The reaction [C2H3O2]* + HfCp2Cl2 → Cl* + [C2H3O2]Hf(C5H5)2Cl (HfCp2Cl2 = dichlorobis(cyclopentadienyl)hafnium) at a full inhibitor layer of acetic acid (bound by AcOH + NH2* → C2H3O2* + NH3; 4.3 per nm²), less one molecule per cell, on a-Si3N4 surface bearing 4.3 NH2 groups and 4.3 NH groups per nm² (1.16 nm² cell, gas at 10 Pa) was studied in transition-state theory on r2SCAN+rVV10 (remark: not checked against measurements; its edge-sharing tetrahedra may be unusually reactive; one patch of a glass that a learned potential made; the slab has a lower form; with estimated vibrations), where its base-10 logarithm of the product desorption rate constant in s⁻¹ at 250 °C equals 12.5 and its log10 of the reactive sticking probability at 250 °C equals -22.4.

Within transition-state theory on HSE06-D3(BJ)//r2SCAN+rVV10, the reaction Ru(chd)(CO)3 → Ru(chd)(CO)2* + CO (Ru(chd)(CO)3 = tricarbonyl(1,3-cyclohexadiene)ruthenium) on Si(100)-(2×1):H with one H per dimer atom (1.18 nm² cell, gas at 10 Pa) (remark: not checked against measurements) is found to have a base-10 logarithm of the product desorption rate constant in s⁻¹ at 250 °C of 12.7.

Within transition-state theory on r2SCAN+rVV10, the reaction C4H10O3P* + H2 → BuPO3H2 + H* at a full inhibitor layer of butylphosphonic acid (bound by BuPO3H2 → PC4H10O3* + ½ H2; 5.4 per nm²) on clean (110) facet of W (1.48 nm² cell, gas at 10 Pa) (remark: this method missed its lab check on layers' densities and losses) is found to have a base-10 logarithm of the product desorption rate constant in s⁻¹ at 250 °C of 4.1 and a log10 of the reactive sticking probability at 250 °C of -22.1.

Within transition-state theory on optB88-vdW//r2SCAN+rVV10, the reaction O-H* + CoCp2 → O-Co(C5H5)* + CpH (CoCp2 = bis(cyclopentadienyl)cobalt) on Cu2O(100) with 5.6 bridging OH per 100 Å² (model for the native oxide on copper) (1.43 nm² cell, gas at 10 Pa) (remark: not checked against measurements; its electronic state is in doubt) is found to have a base-10 logarithm of the product desorption rate constant in s⁻¹ at 250 °C of 12.3.

The reaction Si-H* + BuSH → Si-SBu* + H2 (BuSH = butanethiol) on α-cristobalite SiO2(101) with 4.9 Si-H per nm² (1.63 nm² cell, gas at 10 Pa) was studied in transition-state theory on ωB97M-V//r2SCAN+rVV10 (remark: not checked against measurements), where its base-10 logarithm of the product desorption rate constant in s⁻¹ at 250 °C equals 11.2.

Within transition-state theory on r2SCAN+rVV10, the reaction C6H11O* + H2O → C6H12O + OH* at a full inhibitor layer of 3-hexyne (bound by hexyne + H* → C6H11*; 2.7 per nm²) on amorphous TiO2 surface bearing 4.1 OH groups per nm² (1.46 nm² cell, gas at 10 Pa) (remark: this method missed its lab check on layers' densities and losses; one patch of a glass that a learned potential made) is found to have a base-10 logarithm of the product desorption rate constant in s⁻¹ at 250 °C of 12.6 and a log10 of the reactive sticking probability at 250 °C of -4.4.

The reaction C11H19O2* + H2 → Hthd + H* at a full inhibitor layer of 2,2,6,6-tetramethyl-3,5-heptanedione (enol) (bound by Hthd → C11H19O2* + ½ H2; 1.3 per nm²) on clean (111) facet of Cu (1.48 nm² cell, gas at 10 Pa) was studied in transition-state theory on r2SCAN+rVV10 (remark: this method missed its lab check on layers' densities and losses), where its base-10 logarithm of the product desorption rate constant in s⁻¹ at 250 °C equals 7.1 and its log10 of the reactive sticking probability at 250 °C equals -6.5.

The reaction MoO2Cl* + H2 → MoHO2* + HCl on hydroxylated monoclinic ZrO2(-111), with 4.5 bridging OH per nm², carrying the product of O-H* + MoO2Cl2 → O-MoO2Cl* + HCl (1.33 nm² cell, gas at 10 Pa) was studied in transition-state theory on r2SCAN+rVV10 (remark: not checked against measurements; the precursor's own reaction is doubtful), where its base-10 logarithm of the product desorption rate constant in s⁻¹ at 250 °C equals 13.0 and its log10 of the reactive sticking probability at 250 °C equals -17.6.

The reaction Mo(CO)6 → Mo(CO)5* + CO on model of the native oxide film on cobalt, wurtzite CoO(0001) with bridging OH at a surface density of 5.7 nm⁻² (1.40 nm² cell, gas at 10 Pa) was studied in transition-state theory on optB88-vdW//r2SCAN+rVV10 (remark: not checked against measurements; this method nearly closes the oxide's gap), where its base-10 logarithm of the product desorption rate constant in s⁻¹ at 250 °C equals 11.8.

Within transition-state theory on optB88-vdW//r2SCAN+rVV10, the reaction N-H* + Mo(NMe2)4 → N-Mo(NMe2)3* + HNMe2 (Mo(NMe2)4 = tetrakis(dimethylamido)molybdenum) on AlN(0001) with three NH2 and one NH3 per four surface Al atoms (1.00 nm² cell, gas at 10 Pa) (remark: not checked against measurements; a structure isn't fully relaxed; its electronic state is in doubt; the polar slab has an unscreened field) is found to have a base-10 logarithm of the product desorption rate constant in s⁻¹ at 250 °C of 12.6.

Within transition-state theory on r2SCAN+rVV10, the reaction C3H9OSi* + H2 → C3H10OSi + H* at a full inhibitor layer of (diethylamino)trimethylsilane (bound by SiMe3(NEt2) + H* → SiC3H9* + C4H11N; 2.7 per nm²) on amorphous Al2O3 surface bearing 7.2 OH groups per nm² (1.11 nm² cell, gas at 10 Pa) (remark: this method missed its lab check on layers' densities and losses; one patch of a glass that a learned potential made; the slab has a lower form) is found to have a base-10 logarithm of the product desorption rate constant in s⁻¹ at 250 °C of 7.3 and a log10 of the reactive sticking probability at 250 °C of -19.4.